At the r2SCAN level, LaZrAs (P4/nmm) shows a resistivity from phonons at 300 K (in the basal plane) of 43.20 μΩ cm, a resistivity from phonons at 300 K (along c) of 94.92 μΩ cm, an electron-phonon coupling constant λ of 0.279 and an electrons' mean free path at 300 K of 5.677 nm.